Calculated properties

Y5PdAu4Ga30 (P4/m) | r²SCAN | V/N 19.0 Å³/atom